Computed values

We ran one-shot HSE06 on r2SCAN+rVV10 orbitals and geometries on a free-standing (101) film of 6 cation layers cut from tetragonal (P42/nmc) HfO2 (indexed on a 3.6 × 3.6 × 5.2 Å cell, bare, doped with 1 Al for Hf and 1 F for O per 45 Å² cell, dopants in the second cation layer) (remark: not checked against measurements; the doped film is only metastable) and found that its solution energy (taking up corundum and HF and giving off monoclinic HfO2 and H2O) is -0.302 eV per Al.